Computed values

r2SCAN + T-matrix and Boltzmann transport run on cubic BAs (space group F-43m, #216), phosphorus interstitial defect, N_defect = 1e20 cm^-3, charge state +1, free-carrier scattering omitted (remark: this method missed its lab check on dopants that give free carriers) finished: mean defect-induced phonon scattering rate at 1.5 THz = 26 ns⁻¹, mean defect-induced phonon scattering rate at 2 THz = 300 ns⁻¹, mean defect-induced phonon scattering rate at 3 THz = 54 ns⁻¹, mean defect-induced phonon scattering rate at 4 THz = 100 ns⁻¹, mean defect-induced phonon scattering rate at 6 THz = 83 ns⁻¹, mean defect-induced phonon scattering rate at 8 THz = 76 ns⁻¹